Simulation summary

When TaCl5 adsorbed on clean ruthenium (0001) surface (1.01 nm² supercell) is calculated with transition-state theory on r2SCAN+rVV10, the Arrhenius Ea for molecular desorption at 250 °C is 3.98 eV, the base-10 logarithm of the Arrhenius A factor for non-dissociative desorption in s⁻¹ at 250 °C is 17.7, the log10 of the rate coefficient for molecular desorption in s⁻¹ at 150 °C is -29.7, the log10 of the rate coefficient for molecular desorption in s⁻¹ at 250 °C is -20.6, the log10 of the rate coefficient for molecular desorption in s⁻¹ at 350 °C is -14.5 and the log10 of the rate coefficient for molecular desorption in s⁻¹ at 450 °C is -10.1.

When the cyclo-CCHCHCHCHCH adsorption structure on Cu(111) is calculated with rev-vdW-DF2, the q_ads (Bader) is -0.35 e, the work function change upon adsorption at one adsorbate per 0.9 nm² is -0.71 eV and the largest harmonic frequency of the adsorbed species is 3098 cm⁻¹.